When an isolated sheet of GeSe₂ (germanium(IV) selenide) (+3.2% biaxial strain in its plane) is calculated with GGA-PBEsol, the energy relative to the unstrained cell is 20.68 meV/atom and the mean in-plane stress, positive in tension is 2.665 N/m.
We ran GW (G0W0 from PBEsol) on wurtzite cuprous hydride and found that its calculated smallest direct gap is 1.739 eV.
When ordered Ga₀.₇₅Al₀.₂₅P (Amm2) (at 3 GPa) is calculated with HSE06@PBE, the calculated smallest direct gap is 2.229 eV.
When intermetallic Li₇Mg (P6̄m2) is calculated with MACE-MPA-0 (machine-learned potential), the elastic constant C44 is 7.22 GPa.
We ran GGA-PBEsol on Li₃RuNi₃O₈ (lithium ruthenium nickel oxide) (R3̄m) and found that its density of states within about 0.4 eV of the Fermi level is 0.580 states/eV per atom, its spin polarisation near the Fermi level is 27.46 % and its largest spin moment on one atom is 0.802 μB.
We ran GGA-PBEsol on PbZrO₃ (lead(II) zirconate) (Amm2) (+1.2% biaxial strain in the (001) plane) and found that its calculated band gap is 2.59 eV.
We ran HSE on Y₂Al₃BN₆ (P3m1) and found that its calculated band gap is 2.90 eV.
When Zr₃Si₅C₈ (P3m1) (-1% uniaxial strain along [0001]) is calculated with GGA-PBE, the calculated band gap is 0.86 eV.
When K₃BaSe₂Br (P4/mmm) is calculated with rev-vdW-DF2, the bulk modulus is 20 GPa.
We ran GGA-PBEsol on Na₆CO (P6̄m2) and found that its energy of formation is 0.12 eV/atom.
When CuAuO₂ (copper gold oxide) (R3̄m) is calculated with MACE-MPA-0 (machine-learned potential), the volume is 14.6 Å³/atom.
We ran GGA-PBE on W3Ta (P2/m) (on the lattice of W3Mo) and found that its mean distance to the nearest neighbour is 2.748 Å and its mean distance from the Ta site to its 8 nearest neighbours is 2.758 Å.